DFT results

Q: What does CHGNet 0.3.0 (machine-learned potential) give for Pd2CoCuO4 (P2/m)?
A: The enthalpy of mixing ΔH<sub>mix</sub> from the R-3m end members PdCoO<sub>2</sub> and PdCuO<sub>2</sub> is -11.24 meV per atom.